Calculated properties

We ran DFT (r2SCAN) on Sn solute at the (10-12)[1-210] symmetrical tilt grain boundary in hcp Ru (areal solute density 1/0.69 nm⁻²) (remark: only its sign was checked against measurements) and found that its Rice-Wang change in the work of separation per solute atom (negative if embrittling) (solute at its most stable site on either fracture surface) is -2.44 eV and its change in the work of separation per area (solute at its most stable site on either fracture surface) is -0.57 J/m².
We ran RPBE//rev-vdW-DF2 on PtCl on the silicon-terminated PtSi(011) surface, Miller index referred to axes b < a < c (remark: the same calculation in rev-vdW-DF2 missed its lab check) and found that its formation energy (against Pt(s), HCl(g) and H2(g)) is -0.84 eV.
We ran r²SCAN-D4/SMD//B3LYP-D4 with no outer waters on the aqueous conversion of [Mn(OH)4(H2O)2]⁻ (octahedral, quintet) to [Mn(OH)4]⁻ (square planar, quintet) (balanced by liquid water) (remark: not checked against measurements; a structure keeps a stray imaginary mode) and found that its standard Gibbs energy change at 25 °C is -4.8 kJ/mol.
We ran DD-RSH-CAM on Na_Al in Al3N4Y in #8 (ordered alloy, Wyckoff position 2a, coordinated by 4 N at an average distance of 1.95 Å) and found that its zero phonon line (electron capture at charge -1) is 2.40 eV, its relaxation energy (electron capture at charge -1) is 0.79 eV, its mean phonon energy (electron capture at charge -1) is 66 meV, its lower bound on the Huang Rhys factor (electron capture at charge -1) is 12.0, its classical barrier to nonradiative capture (electron capture at charge -1) is 0.83 eV and its emission peak if radiative (electron capture at charge -1) is 1.62 eV.